- single interstitial Hf atom in a-TiSi, relaxed from the largest voids, mean over sites: r²SCAN (remark: this method missed its lab check; a learned potential made the glass; single hops understate the barrier to diffusion) lowest barrier for a single hop 2.07 eV, dissolution energy at the saddle point of the lowest-barrier hop, relative to bulk Hf 1.82 eV
- single interstitial K atom in a-Ni$_{50}$Ta$_{50}$, relaxed from the largest voids, mean over sites: RPBE on r2SCAN geometries (remark: the same calculation in r2SCAN missed its lab check; a learned potential made the glass; single hops understate the barrier to diffusion) lowest barrier for a single hop 1.30 eV
- an extra K atom in amorphous Ta75Si25, relaxed from the largest voids, mean over sites: RPBE on r2SCAN geometries (remark: the same calculation in r2SCAN missed its lab check; a learned potential made the glass; single hops understate the barrier to diffusion) lowest barrier for a single hop 1.64 eV, dissolution energy at the saddle point of the lowest-barrier hop, relative to bulk K 8.02 eV
- single interstitial Bi atom in a-Ni$_{60}$Nb$_{40}$, relaxed from the largest voids, mean over sites: RPBE on r2SCAN geometries (remark: the same calculation in r2SCAN missed its lab check; a learned potential made the glass; some hops end in hardly any well; single hops understate the barrier to diffusion) lowest barrier for a single hop 1.40 eV
- single interstitial Zn atom in a-TiB$_2$, relaxed from the largest voids, mean over sites: r²SCAN (remark: this method missed its lab check; a learned potential made the glass; the glass settled further at some sites; single hops understate the barrier to diffusion) lowest barrier for a single hop 1.86 eV
- an extra Sn atom in amorphous Ta40W35Si25, relaxed from the largest voids, mean over sites: r²SCAN (remark: this method missed its lab check; a learned potential made the glass; single hops understate the barrier to diffusion) lowest barrier for a single hop 1.88 eV
- single interstitial Bi atom in a-Ni$_{50}$Zr$_{50}$, relaxed from the largest voids, mean over sites: RPBE on r2SCAN geometries (remark: the same calculation in r2SCAN missed its lab check; a learned potential made the glass; single hops understate the barrier to diffusion) lowest barrier for a single hop 1.15 eV
- single interstitial Nb atom in a-Ta$_{39}$Al$_{14}$N$_{47}$, relaxed from the largest voids, mean over sites: PBEsol on r2SCAN geometries (remark: the same calculation in r2SCAN missed its lab check; a learned potential made the glass; single hops understate the barrier to diffusion) lowest barrier for a single hop 1.82 eV, dissolution energy at the saddle point of the lowest-barrier hop, relative to bulk Nb 2.45 eV